Calculated properties

Calculations on the reaction C5H13O2Si* + H2O → C5H14O3Si + H* at a full inhibitor layer of trimethoxy(propyl)silane (bound by Si(nPr)(OMe)3 → SiC5H13O2* + CH3O*; 1.7 per nm²) on bare TiN(100) slab (1.78 nm² periodic slab, gas held at 10 Pa) with transition-state theory on rev-vdW-DF2//r2SCAN+rVV10 (remark: r2SCAN+rVV10 missed its lab check on layers' densities and losses; its electronic state is in doubt; other bonds change too) yield a log10 of the reverse rate constant in s⁻¹ (250 °C) of 2.9, a Arrhenius activation energy of desorption of the gaseous product (250 °C) of 0.90 eV and a log10 of the rate constant of desorption of the gaseous product in s⁻¹ (250 °C) of 12.5.